Al3CuPtRu (space group Cmmm, #65), 2 + 2 superlattice; PBEsol; theoretical band gap Eg 0.00 eV